DFT results

Calculations on the band of the bend of OH bonded to Si (mixed with the motion of the slab's own bonds; the lower in wavenumber of 2 such; one mode per cell) at the reacting site before the step O-H* + SiMe3Cl → O-SiMe2Cl* + CH4 on amorphous SiO₂ slab bearing 4.1 OH per square nanometer of surface (in-plane cell area of 1.5 nm²) with r2SCAN+rVV10 (remark: not checked against measurements; one small patch, and a learned potential made the glass; less sure, as it couples to atoms that were held) yield an absolute IR intensity A per cell (E-field perpendicular to the surface) of 20 km/mol.